Computed values

According to r2SCAN+U, the manganese palladium fluoride MnPdF6 (space group R-3) has a volume per atom of 12 Å^3/atom. At the r2SCAN+U level, the potassium nickel cobalt fluoride KNiCoF6 (space group C2) shows a volume per atom of 15 Å^3/atom. According to r2SCAN+rVV10, Ba2PtAl intermetallic (space group R3m) has a volume per atom of 37 Å^3/atom. According to r2SCAN, Ba4Pd2In3 intermetallic (space group C2/m) has a volume per atom of 34 Å^3/atom.